Task: estimate the HSE06 on r2SCAN geometries result for Sn substituting for Si at the 30° Shockley partial in cubic Si (space group Fd3̄m) (Burgers vector 1/6⟨112⟩, line along ⟨110⟩, glide plane (111), core structure: glide set, with its core atoms paired along the line, one defect per 15.4 Å of line) (remark: not checked against measurements).
Answer: most stable charge state (at the core, Fermi level at mid-gap) 0.00 e and most stable charge state (in the bulk, Fermi level at mid-gap) 0.00 e